Computed values

According to CCSD(T)//ωB97X-D3(BJ), gaseous AgI (name: silver monoiodide) (remark: not checked against measurements) has an adiabatic electron affinity of 1.58 eV.
According to ωB97M-V//ωB97X-D3(BJ), gaseous Hf(NHMe)(OMe)2 (name: dimethoxo(methylamido)hafnium) (remark: not checked against measurements) has an adiabatic electron affinity of 0.25 eV.
According to ωB97M-V//ωB97X-D3(BJ), gaseous SiCl2BrI (name: bromodichloroiodosilane) (remark: not checked against measurements) has an adiabatic electron affinity of 1.33 eV and an anion vertical detachment energy of 2.80 eV.
At the r2SCAN-D4//ωB97X-D3(BJ) level, gaseous ZnEt(NMe2) (name: (dimethylamido)(ethyl)zinc) (remark: not checked against measurements; the ion is at best metastable) shows an adiabatic electron affinity of -0.15 eV and an anion vertical detachment energy of 0.76 eV.
According to PBE0-D3(BJ)//ωB97X-D3(BJ), gaseous Bi(vinyl)3 (name: trivinylbismuth) (remark: not checked against measurements; the ion is at best metastable) has an adiabatic electron affinity of -0.18 eV and an anion vertical detachment energy of 0.66 eV.
According to PBE0-D3(BJ)//ωB97X-D3(BJ), gaseous Hf(NEtMe)3 (name: tris(ethylmethylamido)hafnium) (remark: not checked against measurements; more diffuse functions might bind the anion more) has an adiabatic electron affinity of 0.03 eV and an anion vertical detachment energy of 0.13 eV.
At the r2SCAN-D4//ωB97X-D3(BJ) level, gaseous CHF2CF2CH2F (name: 1,1,2,2,3-pentafluoropropane) (remark: not checked against measurements; the ion is at best metastable) shows an adiabatic electron affinity (the anion is in loosely held pieces) of 0.19 eV.
According to B2GP-PLYP-D3(BJ)//ωB97X-D3(BJ), gaseous OsH (name: osmium monohydride) (remark: not checked against measurements; a ground state's spin is unsure; spin-contaminated) has an adiabatic electron affinity of 0.76 eV and an anion vertical detachment energy of 0.75 eV.